Calculated properties

Bi₂MnS₄ in I4₁/amd by rMS-RPBEl -> theoretical width of the largest electronic gap close to E_F 1.482 eV, theoretical energy separation between the highest filled and lowest empty states 1.482 eV
Al₂InAsSb₂ in Imm2, (010) face, 6.5 Å film by hybrid DFT (HSE06) -> surface energy 0.64 J m⁻²
Ag₂TiHf in P4mm by rev-vdW-DF2 (remark: doubtful: it includes the strain energy of another functional's geometry) -> E_form -0.11 eV/atom
Hg₂U in P6/mmm, (101̄0) face, 13.2 Å film by hybrid DFT (HSE06) (remark: doubtful: it includes the strain energy of another functional's geometry) -> surface energy 0.91 J m⁻²
AlPtCaSr in R3m by DFT (PBEsol) -> D(E) averaged from about 0.2 eV below to about 0.2 eV above E_F 0.764 states/eV per atom, mean Fermi velocity ⟨v_F⟩ 4.314 10⁵ m/s, G_H 7.87 GPa, VRH Young's modulus 21.62 GPa, C11 59.17 GPa, C12 42.76 GPa
TaTiB₃ in Cmcm, (001) face, 9.2 Å film by hybrid DFT (HSE06) -> D(E) averaged from about 0.2 eV below to about 0.2 eV above E_F 0.248 states/eV per atom
Hf2TaNi in P4/mmm, (110) surface, 11.0 Å film by hybrid DFT (HSE06) -> work function 4.22 eV
Al₂NbZr₃C₂ in P3m1, (112̄0) face, 4.8 Å film by r²SCAN+D3(BJ) -> surface energy 2.47 J m⁻²
Bi2Sb2S3 in R-3m, neutral Bi-on-Sb antisite, 28-atom cell, from the pure elements by r²SCAN+D4 -> E_form 0.01 eV
Fr2GeAs2 in C2/c, neutral Ge-on-As antisite, 30-atom cell by DD-RSH-CAM -> theoretical width of the largest electronic gap close to E_F 1.250 eV, theoretical energy separation between the highest filled and lowest empty states 1.250 eV, total spin moment m_s of the cell 1 μB, maximum spin magnetic moment on a single atom 0.294 μB
CrB in Cmcm, (100) surface, 8.7 Å film by optB86b-vdW -> work function 4.77 eV; vs measured: CrB (Cmcm): work function = 3.03 eV (298 K)
In5Ga3Te2Se6 in P3m1, Sb substituting for Te (next to 3 In), 1 in 6 by HSE06+D3(BJ) -> theoretical energy separation between the highest filled and lowest empty states 0.000 eV
strontium tungstate (SrWO₄), (010) surface slab, about 12 Å thick (on the ordered crystal's own axes), with Se for the outermost O by DFT (PBEsol) -> E_vac − E_CBM 4.44 eV
Zn₂LaMg₂, (100) surface slab, about 9 Å thick (on the ordered crystal's own axes), with Ce for the outermost La by DFT-LDA -> D(E) averaged from about 0.2 eV below to about 0.2 eV above E_F 1.812 states/eV per atom, spin polarization near the Fermi level 55.19 %, maximum spin magnetic moment on a single atom 0.941 μB
TaLiO₂ in P6₃/mmc, (112̄0) face, 5.8 Å film by DFT-LDA -> E_vac − E_CBM 2.96 eV
Au₃Pd₂La₂ in C2/m, (001) face, 20.1 Å film by r²SCAN+SOC -> work function 4.41 eV